First-principles data

TaWCr2P4 (Amm2, No. 38); DFT-PBEsol; calculated VBM–CBM gap: 0.00 eV
GaAl2B2As5 (Imm2), -2% uniaxial strain along [100]; DFT-r2SCAN; longest center-to-vertex distance in the As coordination polyhedron: 2.402 Å; avg. transverse strain εT: 0.368 %
HfNbCSi (R3m, No. 160); PET-OMAD-S (machine-learned potential); C44: 43.69 GPa; Poisson's ratio (Voigt–Reuss–Hill average): 0.347; speed of sound (longitudinal, polycrystalline): 5.240 km/s; polycrystalline transverse sound velocity: 2.534 km/s; Debye temperature (elastic): 347.6 K
SnSSe, two-dimensional crystal, +2% biaxial strain in its plane; SCAN (remark: doubtful); E_vac − E_VBM: 6.92 eV